Calculations on trigonal BBi₂Ga (P3m1, no. 156) with HSE06+D3(BJ) yield a calculated Eg of 0.00 eV. Calculations on tetragonal CrO₉W₂ (P4/mmm, no. 123) with DFT (PBE) yield a calculated Eg of 0.00 eV. Calculations on monoclinic Ga₅InN₆ (Cm, no. 8) (under biaxial strain of +4.5% in the (001) plane, other dimensions fixed) with HSE06@PBE yield a calculated Eg of 1.82 eV. With DFT (PBEsol), we obtain for tetragonal FeMnNi₉Pt (P4mm, no. 99) (+1.5% [001]/[110] shear strain) a calculated Eg of 0.00 eV. Calculations on monoclinic Au₂CoCu (C2/m, no. 12) with SCAN yield a calculated Eg of 0.00 eV. With PBE0@PBE, we obtain for alpha-tin(II) pyrophosphate (ε_biax = +3% in the (001) plane) a calculated Eg of 5.17 eV. Calculations on cubic ordered Ge₀.₁₂₅Si₀.₈₇₅ (P4̄3m, no. 215) with rSCAN yield a calculated Eg of 0.60 eV. Calculations on trigonal S₅SeZn₆ (P3m1, no. 156) with AM05 yield a calculated Eg of 1.48 eV.